First-principles data

Crystal  Space group  Case  Theory  Remark  Result
SiO2 layer on the (1-100) surface of GaN  -  O atom (bonded to 1 Si at 1.60 Å and 1 Ga at 1.84 Å with an angle of 129°; 2.9 Å from the defect's centre; 1.0 Å into the amorphous SiO2 from the interface) at an N vacancy (charge -1; 0.6 Å into the GaN from the interface) in a stack  r²SCAN ΔSCF on HSE06 geometries  atoms' shifts narrowly missed their lab check; one small model of the interface  O 1s binding energy shift with respect to the same atom without the defect -0.72 eV
wurtzite-phase Al0.67Sc0.33N(0001) layer between two molybdenum (110) contacts held at the same potential  -  8 cation planes thick, ordered alloy with zigzag chains of the rarer cation, bcc Mo strained to fit the film, single domain, with In in place of all the outermost cations at its top interface, polarized away from the top interface  r²SCAN+rVV10  not checked against measurements; an interface reacted  P_⊥ (E = 0, mid-film structure, vs. layered hexagonal) 104.7 μC/cm2; dielectric displacement at the film centre 104.3 μC/cm2; through-thickness strain in the middle of the film relative to bulk strained to the same in-plane lattice -0.1 %
HCO on O-precovered Ru(0001) (11.8 O/nm²)  -  1.02 nm² cell  optB88-vdW//rev-vdW-DF2  the same calculation in rev-vdW-DF2 missed its lab check on clean surfaces  ΔE_f (vs. CH4(g), H2O(g), H2(g)) 1.91 eV
amorphous In-Zn oxide (In:Zn = 1:1)  -  O atom (bonded to 1 In and 3 Zn; 3.48 Å from the defect) at an O vacancy (charge +2; the missing O was bonded to 2 In and 2 Zn; nearest metals In at 2.4 Å, In at 2.7 Å, Zn at 2.7 Å, Zn at 2.7 Å and Zn at 2.7 Å)  LAK on r²SCAN geometries  such values missed their lab check; a learned potential made the glass; the sign means little, as η is near 1  ¹⁷O C_Q 3.22 MHz
SiHCl2 on NiSi(111) with mixed Ni/Si termination and an iPr-amd precoverage of 1.3 per nm²  -  1.54 nm² cell, iPr-amd: N,N'-diisopropylacetamidinate  r²SCAN+rVV10//rev-vdW-DF2  the same calculation in rev-vdW-DF2 missed its lab check on clean surfaces; the clean surface's cell may differ in width  weakening of adsorption relative to the clean surface (positive if weaker) 0.01 eV
2-atom Zn cluster on β-Si3N4(10-10) with 4.5 NH2 and 4.5 NH per nm²  -  lowest flat-lying form  r²SCAN+rVV10  -  smallest Zn-Zn separation within the cluster 2.82 Å; shortest distance to a surface H atom 2.66 Å; net Bader charge of the cluster 0.04 e; cluster-projected net spin moment, Hirshfeld scheme 0.0 μB; cluster adhesion energy referenced to the unrelaxed gas-phase cluster in its supported shape (positive means bound) 0.55 eV
clean MgO(100)  -  surface O atom (bonded to Mg, and to C of the adsorbate; 2.2 Å above the adsorbate-free surface's top heavy atom) beside reacted hexafluorobutadiene (split into C4F5 (on Mg and O) and F (on Mg)), coverage 0.71 per nm²  PBEsol ΔSCF on r²SCAN+rVV10 geometries  its lab check passed, but had no case like this; other products may be lower  BE(O 1s) relative to E_vac of the surface prior to adsorption (single-line experimental calibration) 536.23 eV; O 1s binding energy shift relative to the substrate peak 2.19 eV
zirconium disilicide  Cmcm, #63  Pt solute, rich limits set by the pure elements or spontaneous vacancies, ignoring other compounds  optB86b-vdW on r²SCAN geometries  not checked against measurements  Zr-rich equilibrium activation enthalpy of interstitial diffusion, with its most stable site as the zero of energy 4.07 eV; Si-rich equilibrium activation enthalpy of interstitial diffusion, with its most stable site as the zero of energy 3.06 eV
zinc-blende CdTe  F-43m  Pd on Cd's site, net spin 3 μB at charge +1 and 2 μB at charge 0  HISS  such values missed their lab check  spectral width of the emission at T = 0 K (e⁻ capture, initial q = +1) 0.12 eV
wurtzite gallium(III) nitride  -  pair made of a manganese dopant on a gallium site and a hydrogen interstitial defect (Mn_Ga–H_i), charge +1, spin 2, about Cs symmetry, nucleus: H with 1 N at 1.01 Å and 1 Mn at 1.94 Å, part of the defect, 1.94 Å from the atom with the most spin  PBEsol on HSE06 geometries  -  isotropic ¹H HFCC a_iso -3.51 MHz; ¹H anisotropic hyperfine constant b (A∥ = a + 2b) 12.7 MHz; ∫(ρ↑ − ρ↓) dV over the atom's Voronoi cell 0.104 electrons
fluorinated α-Al2O3(0001), θ(F) = 15.3 nm⁻²  -  ligand transfer F* + AlCl(CH3)2 → CH3* + AlFCl(CH3), which hands CH3 to a top Al atom (originally bonded to 3 O and 3 F; already with 1 CH3 in place of as many F), 1.37 nm² cell  r²SCAN+rVV10  not checked against measurements; a surface atom is also pulled from its site; other bonds change too  reaction energy from the separated reactants to the adsorbed products, before desorption 0.46 eV
amorphous SiO2 with 1.4 × 10¹⁴ free OH groups/cm²  -  etch step (*O)3SiF + HF(g) → (*O)2SiF2 + *OH (HF breaking the Si-O back bond, with a neighbouring group of the surface as the proton's relay), at the Si that starts bonded to F at 1.58, O at 1.63, O at 1.63 and O at 1.65 Å, whose 1.63 Å bond breaks, 1.45 nm² cell  RPBE//r²SCAN+rVV10  not checked against measurements; one patch of a glass that a learned potential made; one site of one small amorphous model; other bonds change too; the surface is metastable, as it has a lower form  ΔE (separated reactants → product) -0.70 eV
AlTi2N  P63/mmc, #194  bound O–vacancy pair, with the vacancy on the Al site,, O next to 3 Ti, including the vacancy's formation, O taken from O2 gas, removed Al referred to the pure element  r²SCAN+rVV10 on rescaled r²SCAN geometries  not checked against measurements  dissolution energy neglecting zero-point vibrations -1.20 eV; energy of solution corrected for zero-point vibrations using r2SCAN frequencies -1.17 eV
Ni(dmap)2 adsorbed on Al-terminated NiAl(100)  -  dmap: 1-dimethylamino-2-propoxide  detailed balance with unit sticking on optB88-vdW//rev-vdW-DF2  the same calculation in rev-vdW-DF2 missed its lab check on binding energies; a bond is so stretched that an adsorbate may be little more than its pieces  base-10 logarithm of the desorption rate constant in s⁻¹ at 200 °C -44.3; base-10 logarithm of the desorption rate constant in s⁻¹ at 300 °C -33.4; base-10 logarithm of the desorption rate constant in s⁻¹ at 400 °C -25.7
o-hafnium dioxide  Pca21, #29  pair made of a carbon dopant on an oxygen site and an oxygen monovacancy (C_O–V_O), charge +3, spin 1/2, on the O site with 3 Hf at a mean 2.10 Å and the O site with 4 Hf at a mean 2.18 Å, about C1 symmetry, nucleus: O with 3 Hf at 2.03 to 2.14 Å, 2.66 Å from the atom with the most spin  r²SCAN on HSE06 geometries  the electron may be partly the host's own; in a test radical the isotropic part was over 25% off the all-electron value  isotropic hyperfine interaction with the oxygen-17 nucleus -18.6 MHz; uniaxial hyperfine constant b of the oxygen-17 nucleus (A∥ = a + 2b) -5.60 MHz
diamond-cubic germanium  -  sulfur-vacancy complex (S_Ge–V_Ge), net spin 0 μB at charge 0 and 1 μB at charge -1  HISS  the spin is unsure  offset ΔQ of the potential energy curve minima for charge states 0 and -1 3.01 amu^½ Å; peak atomic displacement for the 0/-1 charge-state pair 0.14 Å